Computed values

Hf0.5Zr0.5O2 (polar orthorhombic Pca2₁) doped with La on 6.25% of the cation sublattice and charge-balanced by vacancies on 1.56% of O sites, (111) film, -1% biaxial strain, Hf15Zr15La2O63 SQS cell, homogeneous polarization switching via Pbcm with O crossing the cation planes
functional: r²SCAN+rVV10
mean travel of the anions relative to the cations: 0.676 Å
effective charge of an anion over its travel: -2.03 e

Lu/Ta co-substituted Pca2₁ HfO2 (Lu on 3.12% of cation sites, Ta on 3.12% of cation sites), zero external stress, one special quasi-random Hf30LuTaO64 cell, domain-wall-free switching with interchange of the spacer and polar layers
functional: r²SCAN+rVV10
mean travel of the anions relative to the cations: 0.571 Å
effective charge of an anion over its travel: -1.95 e

HfO2 (polar orthorhombic Pca2₁) doped with Ca on 3.12% of the cation sublattice and charge-balanced by vacancies on 1.56% of O sites, (001) film, -2% biaxial strain, Hf31CaO63 SQS cell, homogeneous polarization switching via Pbcm with O crossing the cation planes
functional: r²SCAN+rVV10
mean travel of the anions relative to the cations: 0.684 Å
effective charge of an anion over its travel: -1.97 e

Hf0.5Zr0.5O2 (polar orthorhombic Pca2₁) doped with Sc on 6.25% of the cation sublattice and charge-balanced by vacancies on 1.56% of O sites, (001) film with εxx = εyy = +3% in the film plane, one Hf15Zr15Sc2O63 SQS supercell, homogeneous reversal, former spacer layers carrying the polarization afterwards and former polar layers acting as spacers
functional: r²SCAN+rVV10
mean travel of the anions relative to the cations: 0.459 Å
effective charge of an anion over its travel: -1.82 e

HfO2 (polar orthorhombic Pca2₁) doped with Sr on 3.12% of the cation sublattice and charge-balanced by vacancies on 1.56% of O sites, (111) film with εxx = εyy = -3% in the film plane, one Hf31SrO63 SQS supercell, homogeneous reversal, former spacer layers carrying the polarization afterwards and former polar layers acting as spacers
functional: r²SCAN+rVV10
mean travel of the anions relative to the cations: 0.556 Å
effective charge of an anion over its travel: -1.96 e

w-Al0.67Sc0.33N:(Be,O) with Be substituting 8.33% of cations and O substituting 8.33% of anions, zero stress, one Al28Sc16Be4N44O4 SQS supercell, coherent switching path through the planar layered-hexagonal structure
functional: r²SCAN+rVV10
mean travel of the anions relative to the cations: 1.008 Å
effective charge of an anion over its travel: -2.91 e

ZrO2 (polar orthorhombic Pca2₁) doped with Al on 6.25% of the cation sublattice and charge-balanced by vacancies on 1.56% of O sites, fully relaxed, one Zr30Al2O63 SQS, uniform shift-across (SA) switching path through Pbcm, O passing through the cation planes
functional: r²SCAN+rVV10
mean travel of the anions relative to the cations: 0.782 Å
effective charge of an anion over its travel: -2.01 e

ZrO2 in the polar orthorhombic Pca2_1 phase, stress-free, uniform polarization reversal with the polar and spacer layers swapping roles
functional: r²SCAN+rVV10
mean travel of the anions relative to the cations: 0.576 Å
effective charge of an anion over its travel: -1.97 e

ZrO2 (polar orthorhombic Pca2₁) doped with Sc on 6.25% of the cation sublattice and charge-balanced by vacancies on 1.56% of O sites, (001) film with εxx = εyy = +2% in the film plane, one Zr30Sc2O63 SQS supercell, homogeneous reversal, former spacer layers carrying the polarization afterwards and former polar layers acting as spacers
functional: r²SCAN+rVV10
mean travel of the anions relative to the cations: 0.492 Å
effective charge of an anion over its travel: -1.88 e

wurtzite GaN with Nd on 4.17% of the cation sites, stress-free, one quasi-random Ga46Nd2N48 cell, uniform polarization reversal through the layered hexagonal structure
functional: r²SCAN+rVV10
mean travel of the anions relative to the cations: 1.279 Å
effective charge of an anion over its travel: -2.97 e

wz-AlN:Ca,Ta with 25% Ca and 12.5% Ta as percentages of all cation sites, zero stress, one Al30Ca12Ta6N48 SQS supercell, coherent switching path through the planar layered-hexagonal structure
functional: r²SCAN+rVV10
mean travel of the anions relative to the cations: 1.154 Å
effective charge of an anion over its travel: -3.06 e

HfO2 (polar orthorhombic Pca2₁) doped with Er on 6.25% of the cation sublattice and charge-balanced by vacancies on 1.56% of O sites, stress-free, single Hf30Er2O63 special quasirandom structure, collective polarization reversal through the nonpolar tetragonal intermediate
functional: r²SCAN+rVV10
remark: the tetragonal structure is distorted
mean travel of the anions relative to the cations: 0.539 Å
effective charge of an anion over its travel: -1.95 e

Ge-substituted Pca2₁ ZrO2, 6.25% of cation sites, (111) film, +1% biaxial strain, Zr30Ge2O64 SQS cell, homogeneous polarization switching via Pbcm with O crossing the cation planes
functional: r²SCAN+rVV10
mean travel of the anions relative to the cations: 0.829 Å
effective charge of an anion over its travel: -2.03 e

Hf0.5Zr0.5O2 (polar orthorhombic Pca2₁) doped with Sc on 12.5% of the cation sublattice and charge-balanced by vacancies on 3.12% of O sites, zero external stress, one special quasi-random Hf14Zr14Sc4O62 cell, domain-wall-free switching with interchange of the spacer and polar layers
functional: r²SCAN+rVV10
mean travel of the anions relative to the cations: 0.446 Å
effective charge of an anion over its travel: -1.96 e

wurtzite-type GaN containing Ge at 6.25% of cation sites and charge-balancing cation vacancies at 2.08% of cation sites, zero stress, one Ga44Ge3N48 SQS supercell, coherent switching path through the planar layered-hexagonal structure
functional: r²SCAN+rVV10
mean travel of the anions relative to the cations: 1.277 Å
effective charge of an anion over its travel: -2.97 e

ferroelectric Pca21-phase Hf0.25Zr0.75O2 with uncompensated V_O (1.56% of O sites), zero external stress, one special quasi-random Zr24Hf8O63 cell, domain-wall-free switching with interchange of the spacer and polar layers
functional: r²SCAN+rVV10
mean travel of the anions relative to the cations: 0.580 Å
effective charge of an anion over its travel: -2.00 e

vacancy-compensated Sr-doped Pca2₁ ZrO2 (Sr on 6.25% of cation sites, vacancies on 3.12% of O sites) with the dopants filling adjacent cation planes normal to b in turn, uniform P → −P switching, O through the cation planes via Pbcm, unstressed Zr30Sr2O62 cell
functional: r²SCAN+rVV10
mean travel of the anions relative to the cations: 0.695 Å
effective charge of an anion over its travel: -2.03 e

Si-substituted Pca2₁ Hf0.5Zr0.5O2, 6.25% of cation sites, (001) film with εxx = εyy = -2% in the film plane, one Hf15Zr15Si2O64 SQS supercell, homogeneous reversal, former spacer layers carrying the polarization afterwards and former polar layers acting as spacers
functional: r²SCAN+rVV10
mean travel of the anions relative to the cations: 0.488 Å
effective charge of an anion over its travel: -2.00 e

polar orthorhombic (Pca21) ZrO2 with La on 6.25% of the cation sites and compensating vacancies on 1.56% of the O sites, stress-free, one quasi-random Zr30La2O63 cell, uniform polarization reversal with the polar and spacer layers swapping roles
functional: r²SCAN+rVV10
mean travel of the anions relative to the cations: 0.505 Å
effective charge of an anion over its travel: -1.96 e

Pca2_1 Hf0.5Zr0.5O2:(Gd,Si) with 6.25% Gd and 3.12% Si on the cation sublattice and 1.56% charge-compensating V_O on the O sublattice, stress-free, single Zr15Hf14Gd2SiO63 special quasirandom structure, collective polarization reversal through the nonpolar tetragonal intermediate
functional: r²SCAN+rVV10
mean travel of the anions relative to the cations: 0.473 Å
effective charge of an anion over its travel: -1.97 e

polar orthorhombic (Pca2_1) HfO2, Si on 6.25% of cation sites, dopants filling adjacent cation planes in turn, planes normal to the polar phase's c axis, uniform switching with interconversion of polar and spacer layers, Hf30Si2O64 supercell, no external stress
functional: r²SCAN+rVV10
mean travel of the anions relative to the cations: 0.489 Å
effective charge of an anion over its travel: -1.94 e

wz-AlN:Mg,Zr with 25% Mg and 25% Zr as percentages of all cation sites, zero stress, one Al24Mg12Zr12N48 SQS supercell, coherent switching path through the planar layered-hexagonal structure
functional: r²SCAN+rVV10
mean travel of the anions relative to the cations: 0.993 Å
effective charge of an anion over its travel: -3.00 e

Al/Nb co-substituted Pca2₁ ZrO2 (Al on 12.5% of cation sites, Nb on 12.5% of cation sites), zero external stress, one special quasi-random Zr24Al4Nb4O64 cell, domain-wall-free switching with interchange of the spacer and polar layers
functional: r²SCAN+rVV10
mean travel of the anions relative to the cations: 0.384 Å
effective charge of an anion over its travel: -1.94 e

HfO2 (polar orthorhombic Pca2₁) doped with Mg on 3.12% of the cation sublattice and charge-balanced by vacancies on 1.56% of O sites, (001) film with εxx = εyy = +1% in the film plane, one Hf31MgO63 SQS supercell, homogeneous reversal, former spacer layers carrying the polarization afterwards and former polar layers acting as spacers
functional: r²SCAN+rVV10
mean travel of the anions relative to the cations: 0.533 Å
effective charge of an anion over its travel: -1.91 e

wurtzite GaN with Si on 18.8% of the cation sites and compensating vacancies on 6.25% of the cation sites, stress-free, one quasi-random Ga36Si9N48 cell, uniform polarization reversal through the layered hexagonal structure
functional: r²SCAN+rVV10
mean travel of the anions relative to the cations: 1.259 Å
effective charge of an anion over its travel: -2.98 e

ZrO2 (polar orthorhombic Pca2₁) doped with Gd on 6.25% of the cation sublattice and charge-balanced by vacancies on 1.56% of O sites, +2% biaxially strained (001) film, disorder represented by a single Zr30Gd2O63 SQS, concerted polarization flip along the tetragonal pathway
functional: r²SCAN+rVV10
remark: the tetragonal structure is no minimum here, so the path may pass by others
mean travel of the anions relative to the cations: 0.483 Å
effective charge of an anion over its travel: -1.90 e

polar orthorhombic (Pca21) Hf0.5Zr0.5O2 with Ce on 6.25% of the cation sites, (111) film at +2% biaxial strain, one quasi-random Hf15Zr15Ce2O64 cell, uniform polarization reversal through the tetragonal structure
functional: r²SCAN+rVV10
remark: the tetragonal structure is distorted
mean travel of the anions relative to the cations: 0.512 Å
effective charge of an anion over its travel: -1.94 e

In/Ta co-substituted Pca2₁ ZrO2 (In on 12.5% of cation sites, Ta on 12.5% of cation sites), fully relaxed, one Zr24In4Ta4O64 SQS, uniform shift-across (SA) switching path through Pbcm, O passing through the cation planes
functional: r²SCAN+rVV10
mean travel of the anions relative to the cations: 0.702 Å
effective charge of an anion over its travel: -2.02 e

cation–anion codoped Pca2₁ HfO2 (Sc on 6.25% of cation sites, F on 3.12% of anion sites), zero external stress, one special quasi-random Hf30Sc2O62F2 cell, domain-wall-free switching with interchange of the spacer and polar layers
functional: r²SCAN+rVV10
mean travel of the anions relative to the cations: 0.561 Å
effective charge of an anion over its travel: -1.91 e

vacancy-compensated La-doped Pca2₁ ZrO2 (La on 12.5% of cation sites, vacancies on 3.12% of O sites) with the dopants filling adjacent cation planes normal to b in turn, uniform P → −P switching, O through the cation planes via Pbcm, unstressed Zr28La4O62 cell
functional: r²SCAN+rVV10
remark: includes an atom's hop to another site
mean travel of the anions relative to the cations: 0.733 Å
effective charge of an anion over its travel: -2.02 e

wurtzite GaN with 4.17% Lu on the cation sublattice, zero stress, one Ga46Lu2N48 SQS supercell, coherent switching path through the planar layered-hexagonal structure
functional: r²SCAN+rVV10
mean travel of the anions relative to the cations: 1.273 Å
effective charge of an anion over its travel: -2.97 e

wurtzite Ga0.75Sc0.25N with Lu on 4.17% of the cation sites, stress-free, one quasi-random Ga34Sc12Lu2N48 cell, uniform polarization reversal through the layered hexagonal structure
functional: r²SCAN+rVV10
mean travel of the anions relative to the cations: 1.197 Å
effective charge of an anion over its travel: -3.00 e